Simulation summary

crystal; case; theory; remark; log10 of the pseudo-first-order Eyring rate constant per bond in s⁻¹ at 80 °C and 1 mol/L etchant
Ge–Si bond cleavage in GeH(SiH3)F-SiH3 (a cluster model of SiGe) by OH⁻ in aqueous solution; extra explicit waters: 3, etchant: 1 M, mechanism: associative; ωB97M-V/C-PCM//B3LYP-D4; "this method missed its lab check; the change with temperature is unreliable; ωB97M-V's barriers for Ge and SiGe are far above those from measured etch rates"; -2.8